DFT results

A two-dimensional crystal of Mo2SeSTe2 was studied in HSE06 (remark: doubtful: it includes the strain energy of another functional's geometry), where its mixing enthalpy ΔH_mix with respect to MoSeTe and MoSTe in the same 2D structure equals -2.478 meV/atom.